DFT results

When an ordered alloy with Cu on 1 of 16 Ru sites in Ru (space group P6_3/mmc) (neutral Ru15Cu cell of symmetry P-6m2, in tension along [0001], other stresses relaxed) is calculated with r2SCAN meta-GGA (remark: run without spin, though a magnetic state lies lower at the highest stress), the lateral strain normal to both the tensile axis and [2-1-10] at 1% elongation is -0.2 %, the lateral strain normal to both the tensile axis and [2-1-10] at 2.5% elongation is -0.6 %, the lateral strain normal to both the tensile axis and [2-1-10] at 5% elongation is -1.1 %, the lateral strain normal to both the tensile axis and [2-1-10] at 7.5% elongation is -1.5 %, the lateral strain normal to both the tensile axis and [2-1-10] at 8.8% elongation is -1.7 % and the lateral strain normal to both the tensile axis and [2-1-10] at 10% elongation is -2.0 %.

When aqueous Si–Si hydrolysis of the silicon model cluster Si(SiH3)(OH)2–SiH3 (no further explicit waters, etchant at 1 mol/L, direct path with no adduct) is calculated with LC-ωPBE-D3(BJ)/SMD//B3LYP-D4 (remark: this method missed its lab check), the effective activation Gibbs energy at 25 °C (maximum rise above the lowest preceding minimum, reactants included) is 151.9 kJ mol⁻¹ and the log10 of the reaction rate per bond in 1/s from the Eyring equation for pure water at 25 °C is -13.8.

When strontium incorporated on the hafnium sublattice (SrHf) in HfO2 (space group Pca2_1) (net spin 1 μB at charge -1 and 0 μB at charge -2) is calculated with r²SCAN + one-dimensional multiphonon theory with HSE06 coupling (remark: one charge is never the lowest (negative U); from an extrapolated curve; near or past the s-wave limit, so it only shows fast capture; such values missed their lab check badly, and real capture can be far faster), the hole trapping cross-section at room temperature, direct multiphonon mechanism, trap charge -2 before capture is 1.4e-14 cm².

When the reaction Pb* + 2 F* + 2 HCOOH(g) → Pb vacancy + Pb(HCOO)2(g) + 2 HF(g) at a top Pb atom (originally bonded to 7 F) on β-PbF2 (111) surface (1.35 nm² cell) is calculated with ωB97M-V//r²SCAN+rVV10 (remark: r2SCAN+rVV10 missed its lab check on which materials etch; may include a rearrangement of the surface; the vacancy's form may be peculiar to r2SCAN+rVV10), the overall reaction energy, normalized per atom removed is 2.49 eV.

When SiHCl3 adsorbed on θ-TaN(0001), with a full layer of NH in the places of the next N (coverage 1.12 per nm², intact) is calculated with r²SCAN+rVV10 (remark: an idealized termination), the sum of the net atomic Bader charges over the adsorbate is -0.01 e and the work function shift upon adsorption is -0.28 eV.

We ran LAK on r²SCAN+rVV10 geometries on 2H-MoS2 (P63/mmc) with I on 2.08% of the S sites (7.7×10²⁰ cm⁻³) (bulk layered crystal, periodic array of neutral dopants, at the undoped r2SCAN+rVV10 lattice, no spin-orbit coupling) (remark: not checked against measurements; its carriers are neither clearly free nor bound) and found that its E_K − Ec in the undoped host is 0.039 eV and its change on doping in the energy of the conduction valley at K relative to the band edge is 0.104 eV.

We ran PBEsol ΔSCF on HSE06 geometries on a Si atom (bonded to 5 O at 1.61 to 1.96 Å; 1.3 Å into the amorphous SiO2 from the interface) in a stack of a-SiO2 on rutile SnO2(101) (remark: atoms' shifts narrowly missed their lab check; one small model of the interface; the frozen core made Si's shifts 12% too large in test molecules) and found that its Si 2p CLS vs. mean BE inside a-SiO2 is 0.07 eV, its initial-state contribution to the Si 2p core-level shift relative to the mean line inside the amorphous SiO2 is 0.58 eV and its screening contribution to the Si 2p binding energy shift relative to the average in the amorphous SiO2 interior is -0.51 eV.

We ran HSE06 hybrid DFT on the nitrogen-germanium pair (NC–GeC) in C (space group Fd-3m) (in its lowest form at each charge) and found that its relaxation volume for q = +1, EF at the VBM is 10.3 Å³, its relaxation volume for q = +1, EF at the CBM is 11.2 Å³, its rate of change of the formation energy with equibiaxial tensile strain in (001), charge +1, Fermi level at the top of the valence band is -533 meV/%, its strain derivative of the defect formation energy for uniaxial stress along [110] (tensile strain positive), charge state +1, EF at the VBM, minimum over defect orientations is -274 meV/% and its max. dE_f/dε over orientations (uniaxial stress ∥ [110], tensile ε > 0, q = +1, EF = E_VBM) is -254 meV/%.